compound	system	theory	remark	out-of-plane IR intensity per cell [km/mol]
(101) surface of α-cristobalite SiO2 with 4.9 Q³ silanols/nm²	band of the Ga-O stretch of O bonded to Ga and Hf (mixed with the bend of OH bonded to Hf; the lower in wavenumber of 2 such; 2 modes per cell) at the reacting site after the step Hf-O-H* + GaMe3 → Hf-O-GaMe2* + CH4 (earlier: HfCl4 binds at O-H and loses Cl as HCl, then H2O replaces the grafted group's Cl with OH, releasing HCl (three times)), supercell cross-section 1.6 nm²	DFT-PBEsol	not checked against measurements; the product may have lower forms; less sure, as it couples to atoms that were held	150